Calculated properties

At the r²SCAN-D4//ωB97X-D3(BJ) level, gaseous PBr3 (name: phosphorus tribromide) (remark: not checked against measurements) shows an AIE of 9.11 eV, a vertical EA of 0.43 eV, an AEA of 1.85 eV and a vertical photodetachment energy of the anion of 3.43 eV. According to CCSD(T)//ωB97X-D3(BJ), gaseous WCp (name: (cyclopentadienyl)tungsten) (remark: not checked against measurements; a ground state's spin is unsure; a structure keeps a stray imaginary mode; the ion may have a lower form) has an AIE of 6.32 eV. At the ωB97M-V//ωB97X-D3(BJ) level, gaseous CoMe(CO)2 (name: dicarbonyl(methyl)cobalt) (remark: not checked against measurements; a ground state's spin is unsure) shows an AIE of 7.52 eV. At the ωB97M-V//ωB97X-D3(BJ) level, gaseous (CH3)2NCHCH3 (remark: not checked against measurements) shows an AIE of 5.09 eV. According to r²SCAN-D4//ωB97X-D3(BJ), gaseous BF2(NH3) (name: amminedifluoroboron) (remark: not checked against measurements; a structure keeps a stray imaginary mode) has an AIE of 5.52 eV. According to ωB97M-V//ωB97X-D3(BJ), gaseous As(tBu)Cl2 (name: (tert-butyl)dichloroarsine) (remark: not checked against measurements) has an AIE of 8.80 eV, an AEA of 1.25 eV and a vertical photodetachment energy of the anion of 3.02 eV. According to CCSD(T)//ωB97X-D3(BJ), gaseous CuF(NH2) (name: amidofluorocopper) (remark: not checked against measurements; a ground state's spin is unsure) has an AIE of 9.88 eV. At the B2GP-PLYP-D3(BJ)//ωB97X-D3(BJ) level, gaseous Rh(NH2)2 (name: diamidorhodium) (remark: not checked against measurements; a ground state's spin is unsure) shows an AIE of 7.95 eV and an AEA of 1.23 eV. At the B2GP-PLYP-D3(BJ)//ωB97X-D3(BJ) level, gaseous MgFCl (name: chlorofluoromagnesium) (remark: not checked against measurements) shows an AIE of 11.46 eV, a vertical EA of 0.41 eV, an AEA of 0.90 eV and a vertical photodetachment energy of the anion of 1.61 eV. At the r²SCAN-D4//ωB97X-D3(BJ) level, gaseous WF5(NHtBu) (name: (tert-butylamido)pentafluorotungsten) (remark: not checked against measurements; the ion is at best metastable) shows an AIE of 9.09 eV. According to B2GP-PLYP-D3(BJ)//ωB97X-D3(BJ), gaseous GaHFCl (name: chlorofluorohydridogallium) (remark: not checked against measurements) has an AIE of 11.42 eV, an AEA of 1.10 eV and a vertical photodetachment energy of the anion of 2.32 eV. At the B2GP-PLYP-D3(BJ)//ωB97X-D3(BJ) level, gaseous GeBrI (name: bromoiodogermylene) (remark: not checked against measurements) shows an AIE of 9.18 eV and an AEA of 1.72 eV. At the CCSD(T)//ωB97X-D3(BJ) level, gaseous VO (name: vanadium monoxide) shows an AIE of 7.28 eV. At the CCSD(T)//ωB97X-D3(BJ) level, gaseous AlH(nBu) (name: butylhydridoaluminium) shows an AIE of 5.96 eV. At the r²SCAN-D4//ωB97X-D3(BJ) level, gaseous TiCl3(NHMe) (name: trichloro(methylamido)titanium) (remark: not checked against measurements; the ion is at best metastable) shows an AIE of 8.94 eV. At the PBE0-D3(BJ)//ωB97X-D3(BJ) level, gaseous FeCp(CO) (name: carbonyl(cyclopentadienyl)iron) (remark: a ground state's spin is unsure) shows an AIE of 7.06 eV. According to B2GP-PLYP-D3(BJ)//ωB97X-D3(BJ), gaseous SiFBr2 (name: dibromofluorosilyl radical) has an AIE of 7.89 eV. According to PBE0-D3(BJ)//ωB97X-D3(BJ), gaseous PClBr2 (name: dibromochlorophosphine) (remark: not checked against measurements) has an AIE of 9.31 eV, a vertical EA of 0.26 eV, an AEA of 1.71 eV and a vertical photodetachment energy of the anion of 3.67 eV. According to ωB97M-V//ωB97X-D3(BJ), gaseous YF2 (name: yttrium difluoride) has an AIE of 6.41 eV. According to ωB97M-V//ωB97X-D3(BJ), gaseous Ir(dmae)2 (name: bis(2-dimethylaminoethoxo)iridium) (remark: not checked against measurements) has an AIE of 5.77 eV. At the r²SCAN-D4//ωB97X-D3(BJ) level, gaseous ZrCl3 (name: zirconium trichloride) (remark: not checked against measurements) shows an AIE of 7.77 eV and a vertical EA of 1.06 eV. At the ωB97M-V//ωB97X-D3(BJ) level, gaseous CHI3 (name: triiodomethane) (remark: not checked against measurements) shows an adiabatic ionization potential with rearrangement of the cation of 9.08 eV, a vertical EA of 0.83 eV, an AEA of 1.49 eV and a vertical photodetachment energy of the anion of 2.53 eV. According to PBE0-D3(BJ)//ωB97X-D3(BJ), gaseous Ru(EtCp) (name: (ethylcyclopentadienyl)ruthenium) (remark: not checked against measurements) has an AIE of 5.50 eV and a vertical EA of 0.47 eV. At the ωB97M-V//ωB97X-D3(BJ) level, gaseous TiCl2(OSiMe3) (name: dichloro(trimethylsiloxo)titanium) (remark: not checked against measurements) shows an adiabatic ionization potential with rearrangement of the cation of 7.74 eV.